Formula  Space group  Functional  Result
CsAcMnSe₃  Cmcm, no. 63  r²SCAN+rVV10  distance to the next valence band of its spin 0.00 eV
Na₂ZnMnO₄  P2/m, no. 10  r²SCAN+U  distance to the next valence band of its spin 0.12 eV
Rb₃UF₈  I4/mmm, no. 139  r²SCAN+U  distance to the next valence band of its spin 2.08 eV; distance to the valence top of the other spin 2.10 eV
Bi₃SnO₇  C222₁, no. 20  DFT-r2SCAN  distance to the next valence band of its spin 0.00 eV